Simulation summary

GGA-PBEsol run on Si₂CN₄ in #41, Sn_C center, site fraction 1/4 finished: substitution energy = 3.78 eV
HSE run on titanium dioxide-II in #60, Ag_Ti center, site fraction 1/8 (remark: doubtful: it includes the strain energy of another functional's geometry) finished: substitution energy = 12.51 eV
PET-OMAD-S (machine-learned potential) run on Zr₂Si₂TeSe in #99, As_Si center, site fraction 1/8 (remark: doubtful: it relaxed to a cell whose proportions differ from the given one's by over 8%) finished: substitution energy = -0.23 eV
HSE run on Zn₅SSe₃Te in #160, Cl_S center, site fraction 1/4 (remark: doubtful: it includes the strain energy of another functional's geometry) finished: substitution energy = 1.53 eV
GAM run on PtTa₂S₄Se₂, P_Se center in a sheet, site fraction 1/10 (remark: doubtful: it includes the strain energy of another functional's geometry) finished: substitution energy = 0.92 eV
HSE run on Pd₃Se₄ in #2, I_Se center (5-fold site), site fraction 1/20 (remark: doubtful: it includes the strain energy of another functional's geometry) finished: substitution energy = 0.65 eV
PET-OMat-S (machine-learned potential) run on Hf₄Ir₃Cu in #139, Ni_Ir center (8-fold site), site fraction 1/12 finished: substitution energy = 1.31 eV
MACE-MPA-0 (machine-learned potential) run on Y₄Rh in #122, Pd_Rh center, site fraction 1/6 finished: substitution energy = 0.37 eV
r²SCAN run on YPdGa2 in Cmcm, Sn substituting for Ga, 1 in 16 finished: substitution energy = 0.23 eV
LDA run on NbSe₂IBr in #2, Te_I center, site fraction 1/6 (remark: doubtful: it includes the strain energy of another functional's geometry) finished: substitution energy = 1.57 eV
HSE run on Ag₅Al₇ in #10, Sn_Al center (next to 7 Ag and 5 Al), site fraction 1/14 finished: substitution energy = 0.45 eV
rVV10 run on Ge₈S₃Se₅ in #6, Sb_S center (site 2 of 3), site fraction 1/6 (remark: doubtful) finished: substitution energy = 1.47 eV